Simulation summary

Formula & Space group & Case & Theory & Remark & Result \\
\hline
2H-MoTe₂ (space group P63/mmc) with Se replacing 1% of the Te atoms (2.6×10²⁰ cm⁻³) & - & ordered uncharged dopants in a bulk layered crystal, r2SCAN+rVV10-optimized lattice of the undoped material, spin-orbit effects ignored & LAK on r2SCAN+rVV10 geometries & not checked against measurements & band velocity relative to the undoped band's (corrected for the array's band folding, conduction band, at the level that one electron per dopant would reach) 1; spectral weight kept by the unfolded band (conduction band, at the level that one electron per dopant would reach) 100 %; share of the band on Se (conduction band, at the level that one electron per dopant would reach) 0.1 %; share of the band on the replaced atom before doping (conduction band, at the level that one electron per dopant would reach) 0.2 % \\
Ta2N & P-3m1 & free-standing 0.44 nm diameter [10-10] nanowire, 6 atoms per repeat, as Ta4N2 & RPBE on rescaled r2SCAN geometries & not checked against measurements & excess energy over the bulk crystal (0 K) 2.083 eV/atom; excess energy per nominal surface area (0 K) 2.68 J/m² \\
F-43m GaAs host with thallium incorporated at 1.56% of the gallium lattice positions (3.4×10²⁰ cm⁻³) & - & periodic dopants in charge state q = 0, undoped lattice parameters from r2SCAN, w/o SOC & LAK on r2SCAN geometries & not checked against measurements & theoretical band gap of the undoped host 1.416 eV; theoretical gap between the doped cell's filled and empty bands (at the sampled k-points) 1.386 eV \\
initially bare Ge(100), with buckled dimers (p(2×2)), then modified (added Br: 6.3 per nm²) & - & recoil ejection of GeBr from the surface, kick along the outward normal to the group GeBr as a whole, which has 3 Ge-Ge bonds to the surface and whose Ge lies 2.18 Å below the highest atom, 1.28 nm² cell at 0 K & HSE06 on r2SCAN geometries & the same calculation in r2SCAN missed its lab check on differences between elements' cohesive energies & frozen-atom removal energy (to take neutral GeBr far away with every atom frozen) 4.83 eV \\
aqueous-phase scission of the silicon–oxygen bond in SiF₃-OSiH₃ (a molecular model for SiO₂) by the F⁻ ion & - & with 6 extra explicit water molecules and 1 M etchant, via an associative route & ωB97M-V/C-PCM//B3LYP-D4 & this method missed its lab check; no saddle was found, so a constrained structure stands in for it & Gibbs energy of the first transition state relative to the separated reactants (Si-F forms, 25 °C) 28.8 kJ/mol \\
bixbyite In₂O₃ & Ia3̄, cubic & P interstitial defect, charge +5, defect conc. 1E20 cm-3, w/o free-carrier scattering & r2SCAN + T-matrix and Boltzmann transport & this method missed its lab check on dopants that give free carriers; the defect's scattering is probably a little low; rough, as an atom is too loosely held to be harmonic & reduction of the lattice thermal conductivity at 300 K 60 %; added thermal resistivity at 300 K 110 m K/kW \\
the reaction NH3* → NH2* + H* on Ir(111) precovered with 2.9 PF3 per nm² & - & 1.03 nm² cell & harmonic transition-state theory on optB88-vdW//rev-vdW-DF2 & the same calculation in rev-vdW-DF2 missed its lab check on clean surfaces' barriers & log10 of the forward rate constant in s⁻¹ (200 °C) 0.1; log10 of the forward rate constant in s⁻¹ (300 °C) 2.3; log10 of the forward rate constant in s⁻¹ (400 °C) 3.8; log10 of the backward rate constant in s⁻¹ (300 °C, per site at unit coverages) 5.9 \\
In-Ga-Zn oxide (amorphous, 1:1:4 metal atomic ratio) & - & O atom (bonded to 2 In and 2 Zn; 3.87 Å from the defect) at interstitial H (charge -1; as H on metal; nearest metals In at 1.8 Å, In at 2.1 Å, Zn at 2.2 Å, Zn at 2.4 Å and Zn at 3.2 Å) & r²SCAN & not checked against measurements; a learned potential made the glass; usually not the lowest form at this charge; without the cell's charged background, about 0.2 eV higher per unit of positive charge; with the core hole its sign may differ & initial-state O 1s binding-energy shift (relative to its element's mean in the defect-free film) -0.05 eV; initial-state O 1s binding-energy shift (relative to the same atom without the defect) -0.07 eV \\
N_O with added H near the a-Al₂O₃/a-InGa₃Zn₂O₈ interface & - & 0.2 angstroms inside the InGa₃Zn₂O₈ (amorphous) from interface 1 & TASK & one site in one model; a metastable level in HSE06; the passivant doesn't stay bonded at the defect; a nearby site is lower; a lower state of another sort isn't counted; includes a wider rearrangement of the stack; an unsure charge correction; its depth differs with its charge; the same calculation in HSE06 missed its lab check & transition level above valence band of amorphous InGa3Zn2O8 (+4/+3) 1.25 eV \\
Si & Fd-3m & ordered alloy with N on 1 of 16 Si sites, neutral Si15N cell of symmetry R3m, in shear on (111) along [11-2], other stresses relaxed & r²SCAN & the cell distorts with no load, and only one orientation of that was followed & volume change (at 15.8% shear strain) -0.6 %; volume change (at 16.2% shear strain) -0.7 % \\
α-cristobalite SiO₂(101) with 4.9 Q³ silanols/nm² & - & C atom (in C5H5MgO3; bonded to H, 2 C and Mg) of the adsorbed product of the step O-Mg(C5H5)* + O3 → O-Mg(C5H5O3)* (earlier: MgCp2 binds at O-H and loses Cp as CpH), areal coverage of 0.61 per square nanometer & PBEsol ΔSCF on r2SCAN+rVV10 geometries & not checked against measurements; the product may have lower forms & core-level C 1s binding-energy shift (relative to C bonded to H, 2 C and Mg in gaseous MgCp2) -1.55 eV \\
amorphous In-Ga-Zn oxide (In:Ga:Zn = 1:1:2) & - & O atom (bonded to 1 In, 1 Ga and 1 Zn; 2.69 Å from the defect) at interstitial H (charge +1; as a hydroxyl; nearest metals Zn at 2.5 Å, Zn at 2.5 Å, In at 2.7 Å, In at 2.7 Å and In at 2.7 Å) & r²SCAN & such values missed their lab check; a learned potential made the glass; includes a lasting rearrangement of the glass & quadrupole coupling C_Q of ¹⁷O 4.26 MHz; field-gradient asymmetry η 0.23 \\